α-Al2O3 [R-3c], Mg on Al's site next to Y on Al's site, charge +2, spin 3/2, about C1 symmetry, nucleus: O with 3 Al at 1.87 to 2.02 Å, 4.75 Å from the atom with the most spin / HSE06 / ¹⁷O principal hyperfine coupling constant (smallest in magnitude) 20.7 MHz / ¹⁷O principal hyperfine coupling constant (middle by magnitude) 20.8 MHz / principal component of A(¹⁷O) with the largest absolute value -86.4 MHz / core-polarization contribution to the ¹⁷O isotropic hyperfine coupling constant 30.1 MHz
polar o-phase (Pca21) Hf₀.₅Zr₀.₅O₂ (001) layer between two grounded Si-terminated CoSi₂ (001) contacts, 8 cation planes thick, ordered alloy, fluorite-type CoSi2 strained to fit the film, abrupt single-domain model, polarization counted from cubic fluorite, with 1/2 N added for each outermost cation at its top interface, polarized away from the top interface / r2SCAN+rVV10 (remark: not checked against measurements) / mean bulk cation–anion polar displacement along the out-of-plane direction 0.29 Å
uncovered (111) face of rhodium, gain peak (mostly the scissor of CH2 bonded to C and Rh) in the infrared difference spectrum (after less before, reacting groups only, field normal to the surface, 20 cm-1 line width) of the step ZnEt2 → ZnEt* + Et*, cell covering 1.0 square nanometres / r2SCAN+rVV10 (remark: such values missed their lab check in r2SCAN+rVV10; the product may have lower forms) / harmonic normal-mode frequency 1419 cm^-1
CaF₂ [Fm-3m], Sr atom occupying a Ca lattice site / r²SCAN / net atomic charge of Sr from Bader analysis, defect charge state 0 1.70 e
clean Nb(110) surface after uptake of 3.3 S atoms/nm², reaction S(g) → S(surface), simulation cell with a 0.92 nm² cross-section parallel to the surface / rev-vdW-DF2//r2SCAN+rVV10 (remark: r2SCAN+rVV10 missed its lab check) / average ΔE of reaction over the coverage range from zero to the present coverage -6.61 eV
hydroxylated monoclinic HfO2(001), with 7.6 bridging OH per nm², surface Hf atom (bonded to 6 O, and to Cl of the adsorbate; 1.1 Å below the adsorbate-free surface's top heavy atom) beside the adsorbed product of the step O-H* + AlMe2Cl → O-AlMeCl* + CH4, coverage 0.95 per nm² / HSE06 ΔSCF on r2SCAN+rVV10 geometries (remark: its lab check passed, but had no case like this; the product may have lower forms; less sure for a transition metal in a compound) / ΔBE(Hf 4f7/2) vs. the substrate peak 0.03 eV
germanium dangling bond back-bonded to three germanium atoms near the interface of HfO₂ with Ge(001), 0.7 Å into the Ge from interface 2, the lower (001) face of Ge against HfO2, total charge 0, reaction: Ge-H + HF → Ge-F + H2 / HSE06 + transition-state theory with a kT/h prefactor (remark: one path at one site in one model; an end point may not be fully relaxed; more than one step, with one saddle converged; HSE06 and r2SCAN have different tops; not checked against measurements) / log10 of the ZPE-corrected reverse rate constant in s⁻¹ at 125 °C 4.6 / log10 of the ZPE-corrected reverse rate constant in s⁻¹ at 400 °C 8.2
GeSe in the amorphous state, reaction Ge-Se + NH3 → Ge-NH2 + H-Se of one molecule with one Ge-Se bond, transition state for attack on a representative 2.4 Å Ge–Se bond, attacked Ge coordinated by 4 Se, leaving Se by 2 Ge at 98° to that bond / r2SCAN+rVV10 (remark: a learned potential made the glass; a higher saddle may lie on the way) / Bader charge on the attacked Ge atom 1.24 e / partial charge (Bader) on the leaving Se -0.32 e / Bader effective charge of the N atom originating from the molecule -1.33 e / net Bader charge on the transferring H 0.07 e
Ni_i in amorphous Nb₂O₅, charge state 0, averaged over cells / HSE06 on r2SCAN geometries (remark: not checked against measurements; a learned potential made the glass; charge or spin leaves the guest in some cells; an electronic state is unsure) / Em for migration 10 Å away from the lowest-energy site 1.14 eV
GaN, F–Zn complex (F_N–Zn_Ga), charge -1, atom: Zn with 3 N at 1.96 to 1.99 Å and 1 F at 2.08 Å, part of the defect / r²SCAN / ground-state Bader charge of Zn 1.10 e
the reaction SiH3CH3* → SiH2CH3* + H* on Si-terminated Mo3Si(110) precovered with 3.0 CO per nm², 1.35 nm² cell / RPBE//rev-vdW-DF2 / ETS − EIS, with the adsorbed reactant as initial state 0.24 eV / reverse activation barrier from the separately adsorbed products 0.27 eV / Ea,app (from the gas-phase reactant) -0.46 eV / ETS(covered) − ETS(clean), both relative to the gas phase -0.02 eV
the aqueous oxidation of the Si-Si bond of SiH3-SiH3 (a cluster model of silicon) by H2O2 with HCl, 3 further explicit waters, etchant at 1 mol/L, its parts already together, an alternative to the lowest path found, one-step oxidation / LC-ωPBE-D3(BJ)/SMD//B3LYP-D4 (remark: this method missed its lab check) / Gibbs free energy barrier at 25 °C (largest rise from the reactants or any preceding minimum) 163.9 kJ mol⁻¹